First-principles data

Task: estimate the PBEsol result for AuCu3-type ScIn3 [Pm-3m].
Answer: frequency of the highest optical mode at Γ in the computed cell 197.4 cm^-1, VRH Poisson's ratio 0.313, polycrystalline longitudinal sound velocity 3.759 km/s, polycrystalline transverse sound velocity 1.961 km/s and Debye temperature from elastic constants 232.8 K